First-principles data

1. TiNb2Al2 (space group P4/mbm): r²SCAN unit-cell parameter a 7.011 Å, c lattice constant 3.460 Å
2. CrB-type NbB (space group Cmcm), Pd substituting for Nb, 1 in 14: r²SCAN unit-cell parameter a 3.295 Å, length of lattice vector b 8.780 Å, c lattice constant 3.145 Å, average distance from the dopant site to its 7 nearest neighbors 2.463 Å, lattice volume change on a per-atom basis -0.387 %
3. triclinic bismuth orthotantalate, Nb substitutional on Ta (Nb_{Ta}) (site 1 of 2), 1/4 substitution: HSE06 unit-cell parameter a 5.570 Å, length of lattice vector b 7.689 Å, c lattice constant 7.861 Å, average distance from the dopant site to its 6 nearest neighbors 1.990 Å, lattice volume change on a per-atom basis 0.171 %
4. AuGa5Te8 (space group C2), Br substituting for Te (site 2 of 4), 1 in 16: r²SCAN unit-cell parameter a 8.768 Å, length of lattice vector b 11.75 Å, c lattice constant 8.605 Å, average distance from the dopant site to its 3 nearest neighbors 2.856 Å, lattice volume change on a per-atom basis 1.391 %
5. Sc3ZnO (space group P6_3/m), C substitutional on O (C_{O}), 1/6 substitution: r²SCAN unit-cell parameter a 6.153 Å, c lattice constant 5.192 Å, average distance from the dopant site to its 6 nearest neighbors 2.195 Å, lattice volume change on a per-atom basis 1.767 %
6. FePt3 (space group P4/mmm): PBEsol unit-cell parameter a 3.869 Å, c lattice constant 3.826 Å
7. ZrNb3C3 (space group R3m): r²SCAN unit-cell parameter a 3.178 Å, c lattice constant 31.23 Å
8. WAlO4 (space group C2/m), Ta substitutional on Al (Ta_{Al}), with 16.7% tantalum: r²SCAN unit-cell parameter a 9.215 Å, length of lattice vector b 5.718 Å, c lattice constant 4.630 Å, average distance from the dopant site to its 6 nearest neighbors 1.966 Å, lattice volume change on a per-atom basis 2.657 %
9. chalcopyrite zinc silicon diarsenide, Hf substitutional on Zn (Hf_{Zn}), with 25% hafnium: r²SCAN unit-cell parameter a 5.694 Å, c lattice constant 11.02 Å, average distance from the dopant site to its 4 nearest neighbors 2.573 Å, lattice volume change on a per-atom basis 4.005 %
10. ordered Ge0.5625Si0.4375 (space group P3m1), As substitutional on Ge (As_{Ge}) (site 6 of 9), 1/27 substitution: r²SCAN unit-cell parameter a 3.931 Å, c lattice constant 25.74 Å, average distance from the dopant site to its 4 nearest neighbors 2.456 Å, lattice volume change on a per-atom basis 0.197 %
11. Sr2Rh3AgSb4 (space group P-4m2): r²SCAN unit-cell parameter a 4.645 Å, c lattice constant 10.62 Å
12. RbCl2F (space group P4/mmm): HSE06 unit-cell parameter a 3.987 Å, c lattice constant 7.012 Å, density 2.613 g/cc, mean NN distance 2.337 Å, mean interatomic distance between rubidium and its 4 nearest neighbouring atoms 2.819 Å
13. Sb2AsS2 (space group C2/m): rVV10 unit-cell parameter a 11.00 Å, length of lattice vector b 4.041 Å, c lattice constant 12.72 Å, cell angle beta (conventional cell) 114.7 degrees
14. TiI2O7 (space group Cmc21): r²SCAN unit-cell parameter a 10.27 Å, length of lattice vector b 8.199 Å, c lattice constant 7.235 Å
15. Ca3Cu2O4Br2 (space group I4/mmm), Cl substitutional on Br (Cl_{Br}), with 25% chlorine: r2SCAN+D3(BJ) unit-cell parameter a 3.827 Å, c lattice constant 22.99 Å, average distance from the dopant site to its 5 nearest neighbors 2.926 Å, lattice volume change on a per-atom basis -1.996 %
16. V3Al (space group Pm-3n), Ag substitutional on Al (Ag_{Al}), 1/8 substitution: r²SCAN unit-cell parameter a 4.790 Å, average distance from the dopant site to its 12 nearest neighbors 2.724 Å, lattice volume change on a per-atom basis 0.226 %
17. ZrAl17B36 (space group R-3m): r²SCAN unit-cell parameter a 8.985 Å, c lattice constant 19.93 Å
18. Nb4W5 (space group I4/mmm): r²SCAN unit-cell parameter a 9.676 Å, c lattice constant 3.208 Å, density 14.27 g/cc, mean NN distance 2.760 Å, mean interatomic distance between niobium and its 14 nearest neighbouring atoms 2.987 Å
19. GaAl3P2As2 (space group P-4m2), Sn substitutional on Al (Sn_{Al}) (next to 4 As), 1/12 substitution: r²SCAN unit-cell parameter a 3.963 Å, c lattice constant 11.17 Å, average distance from the dopant site to its 4 nearest neighbors 2.632 Å, lattice volume change on a per-atom basis 1.520 %
20. Ir2Ni (space group Pnma): r²SCAN unit-cell parameter a 5.293 Å, length of lattice vector b 3.756 Å, c lattice constant 7.903 Å
21. Ba3SiO5 (space group I4/mcm), Mo substituting for Si, 1 in 4: HSE06 unit-cell parameter a 7.283 Å, c lattice constant 11.58 Å, average distance from the dopant site to its 4 nearest neighbors 1.880 Å, lattice volume change on a per-atom basis 2.452 %
22. wurtzite GaN (space group P63mc), Eu substituting for Ga, 1 in 18: PBEsol unit-cell parameter a 3.218 Å, c lattice constant 5.228 Å, average distance from the dopant site to its 4 nearest neighbors 2.223 Å, lattice volume change on a per-atom basis 3.080 %
23. Pt5Ag4 (space group I4/mmm): r²SCAN unit-cell parameter a 8.563 Å, c lattice constant 3.920 Å, density 16.26 g/cc, mean NN distance 2.807 Å, minimum nearest-neighbour distance 2.806 Å
24. rock-salt lutetium monobismuthide: r²SCAN unit-cell parameter a 6.207 Å [expt.: a = 6.156 Å (NaCl type)]